{"compound": "rhombohedral ordered InP0.2As0.2Sb0.6", "space_group": "R3m", "method": "GGA-PBEsol", "volume [Å³/atom]": 31.4}
{"compound": "InGa2As3", "space_group": "Imm2", "system": "(100) surface, 6.1 Å film", "method": "PBE+D3(BJ)", "electron affinity [eV]": 4.61}
{"compound": "orthorhombic Fe3Co2Ni", "space_group": "Cmmm", "method": "PET-OMat-S (machine-learned potential)", "remark": "without LO-TO splitting", "top optical phonon [cm-1]": 273}
{"compound": "trigonal ordered W0.25Mo0.75N", "space_group": "P-3m1", "system": "B substitutional on N (next to 3 Mo and 3 W), 1/16 substitution", "method": "GGA-PBEsol", "substitution energy [eV]": 0.15}
{"compound": "tetragonal lithium aluminum oxide", "space_group": "P41212", "system": "(0 0 1) facet, film 7.8 angstroms in thickness", "method": "PBE0@PBE", "calculated band gap [eV]": 6.22}
{"compound": "layered hexagonal aluminum nitride", "space_group": "P63/mmc", "system": "S substitutional on N, 1/24 substitution", "method": "DFT-LDA", "remark": "doubtful: it includes the strain energy of another functional's geometry", "substitution energy [eV]": 5.84}
{"compound": "tetragonal ordered Mg0.6Zn0.4O", "space_group": "I4/mmm", "system": "(1 1 0) facet, film 8.6 angstroms in thickness", "method": "GGA-PBE", "mean distance to the nearest neighbour [Å]": 2.121, "distance between the film's outermost nuclei [Å]": 6.572, "shortest distance between two atoms [Å]": 2.094}
{"compound": "SnPbGe6S3Se5", "system": "two-dimensional crystal", "method": "HSE", "calculated band gap [eV]": 1.52}